Calculated properties

r2SCAN meta-GGA run on CoFe₃ (space group No. 123) finished: unscreened plasma energy of free electrons = 6.32 eV, least unscreened plasma energy over polarisations = 6.20 eV, lowest plasmon = 7.06 eV, plasmonic quality −ε1/ε2 at 633 nm = 0.04, sunlight absorbed by an opaque piece = 38 %, daylight through a 10 nm film = 24 %
r2SCAN+U run on A-site-ordered perovskite Mn₄Cu₃TmO₁₂ finished: permittivity at 633 nm (ε1) = 7.0, permittivity at 633 nm (ε2) = 4.2
r2SCAN+rVV10 run on InTl₃Br₄ (space group No. 139) finished: energy above hull = 44 meV/atom, cohesive energy = 2.81 eV/atom, density = 6.08 g/cm³, formation energy with spin-orbit coupling = -0.792 eV/atom
r2SCAN meta-GGA run on Y4AlS3 (space group Cmmm) finished: mean Bader charge (Y) = 1.67 e, mean Bader charge (Al) = -1.80 e, mean Bader charge (S) = -1.63 e
r2SCAN+rVV10 shifted to the HSE06 gap run on RbYHgTe3 (space group Cmcm) finished: refractive index at 589 nm (along a) = 3.11, refractive index at 589 nm (along b) = 2.94, refractive index at 589 nm (along c) = 3.27
r2SCAN meta-GGA run on Ti₃Tl₂O₇ (space group No. 11) finished: formation energy = -2.7 eV/atom
r2SCAN meta-GGA run on GaCu₂Ni₂ (space group No. 12) finished: field gradient Vzz (Ni) = -2.35 ×10²¹ V/m², field gradient's asymmetry (Ni) = 0.72, quadrupole coupling size (Ni) = 9.22 MHz, highest NQR line (Ni) = 4.99 MHz, field gradient Vzz (Cu) = 1.19 ×10²¹ V/m², field gradient's asymmetry (Cu) = 0.89
r2SCAN meta-GGA run on Rb₄Ge₃B₆O₁₇ (space group No. 9) finished: mean Bader basin volume (Rb) = 26.8 Å³, mean Bader basin volume (Ge) = 7.8 Å³, mean Bader basin volume (B) = 1.3 Å³, mean Bader basin volume (O) = 15.7 Å³